Calculated properties

1. Cu$_2$PtRhTe$_8$ in C2/m: DFT (r2SCAN) mean distance from Pt to its 6 nearest neighbours 2.707 Å, mean distance from Rh to its 6 nearest neighbours 2.658 Å
2. PdPtS$_8$Sn$_2$ in P$\bar{1}$: r2SCAN+D3(BJ) mean distance from Pt to its 6 nearest neighbours 2.393 Å
3. SnPt3S4Se2Te2 in Cm: r2SCAN+D3(BJ) mean distance from Pt to its 6 nearest neighbours 2.514 Å, mean distance from Sn to its 6 nearest neighbours 2.660 Å
4. HfLi$_4$O$_6$Pt in C2: DFT (r2SCAN) mean distance from Pt to its 6 nearest neighbours 2.044 Å, mean distance from Hf to its 6 nearest neighbours 2.089 Å
5. Ru2PdPtO8 in Immm: DFT (r2SCAN) mean distance from Pt to its 6 nearest neighbours 1.994 Å